Simulation summary

With r2SCAN+rVV10, we obtain for the band of the Si-O stretch of OH bonded to Si (the lower in wavenumber of 2 such; one mode per cell) at the reacting site after the step O-H* + Hf(MeCp)2Me(OMe) → O-Hf(MeCp)2(OMe)* + CH4 on (101) surface of α-cristobalite SiO$_2$ with 4.9 Q³ silanols/nm² (1.6 nm² surface cell) (remark: such values missed their lab check in r2SCAN+rVV10; the product may have lower forms) a wave number (harmonic) of 941 cm-1 and a harmonic frequency with H replaced by D of 938 cm-1.